Computed values

HgCdMgS$_3$ in No. 21 by B3PW91 (remark: doubtful: it includes the strain energy of another functional's geometry) -> energy relative to the Imm2 ordering 0.237 meV atom⁻¹
CdPb$_2$S$_2$Se in No. 5 by SOGGA (remark: doubtful: it includes the strain energy of another functional's geometry) -> energy relative to the Imm2 ordering 1.010 meV atom⁻¹
BiKMg2RbSb in Pmm2 by B1WC (remark: doubtful: it includes the strain energy of another functional's geometry) -> energy relative to the Imm2 ordering 0.834 meV atom⁻¹
Al$_5$N$_3$PAs in No. 21 by AM05 (remark: doubtful: it includes the strain energy of another functional's geometry) -> energy relative to the Imm2 ordering -0.306 meV atom⁻¹
Pb4Se3Te in Pmmm by HSE12 (remark: doubtful: it includes the strain energy of another functional's geometry) -> energy relative to the Imm2 ordering -1.913 meV atom⁻¹
Zn$_2$Ca$_2$Sr$_3$Ba$_5$ in No. 107, I4mm ordering, 53% unlike pairs by rev-vdW-DF2 (remark: doubtful: it includes the strain energy of another functional's geometry) -> energy relative to the Imm2 ordering 10.57 meV atom⁻¹
Li$_2$GeTe$_3$ in No. 8, Cm atomic arrangement by WC (remark: doubtful: it includes the strain energy of another functional's geometry) -> energy relative to the Imm2 ordering 5.032 meV atom⁻¹
PdRb$_2$SSe in No. 12, C2/m ordering, 50% unlike pairs by HSE06 -> energy relative to the Imm2 ordering -0.637 meV atom⁻¹
Ta$_3$ZrMg$_5$ in No. 15 by MS-B86bl (remark: doubtful: it includes the strain energy of another functional's geometry) -> energy relative to the Imm2 ordering 1.300 meV atom⁻¹
SbAs in Pmma, Pmma order with 33% unlike pairs by r2SCAN+D3(BJ) -> energy relative to the Imm2 ordering 78.89 meV atom⁻¹
Ag3Pd5 in C2/m, C2/m order with 46% unlike pairs by r2SCAN+D3(BJ) (remark: doubtful: it includes the strain energy of another functional's geometry) -> energy relative to the Imm2 ordering -8.051 meV atom⁻¹
Al$_2$Ba$_3$GeSi in No. 15 by AM05 (remark: doubtful: it includes the strain energy of another functional's geometry) -> energy relative to the Imm2 ordering -0.118 meV atom⁻¹